Q: What does HSE06 on r²SCAN geometries give for an O atom (bonded to 4 In at 2.20 to 2.23 Å) in amorphous InGaZnO4 of low density (5.53 g/cm³) (defect-free, quenched sample 5) (remark: such values missed their lab check; a learned potential made the glass)?
A: The C_Q(¹⁷O) is -1.70 MHz.